Computed values

Compound & Symmetry & Case & Theory & Result \\
\hline
dichromium phosphide & P-62m & (10-10) surface plane, Cr termination above P & r²SCAN & out-of-plane displacement of outer chromium atoms (positive away from the slab centre) -0.18 Å \\
MgTa2O6 & Pbcn & Ce on Mg's site, in the growth that favours it most & r2SCAN with HSE06 band edges & formation energy ΔEf with the Fermi level at the center of the bandgap -0.63 eV \\
MnNa6O4 & P63mc & (10-10) surface plane, Na termination above 2 Na & r2SCAN+U & out-of-plane displacement of outer sodium atoms (positive away from the slab centre) 0.03 Å \\
Ga2Pd2ScBa & P-3m1 & (10-10) surface plane, PdGa termination above BaSc & r²SCAN & vacuum work function 3.77 eV \\